Calculated properties

formula	space group	method	density [g/cm³]	mean distance to the nearest neighbour [Å]	lattice constant a [Å]	lattice constant b [Å]	lattice constant c [Å]	mean distance from the Hf site to its 2 nearest neighbours [Å]
GeHfCSn	Pmm2	PBE	7.502	2.305	3.427	3.660	6.740	2.155